| Crystal | Space group | Method | Average volume per atom [Å3/atom] |
|---|---|---|---|
| KN2P | #227 | MACE-MPA-0 (machine-learned potential) | 13.2 |